Simulation summary

[r2SCAN+D3(BJ)] AlPS2Te2 [C2]: calculated E_g (direct) = 0.717 eV
[r2SCAN] V₂SbO₆ [P4₂nm, no. 102]: net spin moment = 0.33 μB per atom
[GFN1-xTB (tight binding)] WMoS₄ [P6̄m2, no. 187], (0001) in-plane biaxial strain of +3% (remark: doubtful: it relaxed to a cell whose proportions differ from the given one's by over 8%): V/N = 18.2 Å3/atom
[PBE] Hf₂CN [R3̄m, no. 166], (0001) in-plane biaxial strain of +1%: density of states within about 0.2 eV of the Fermi energy = 0.229 states/eV per atom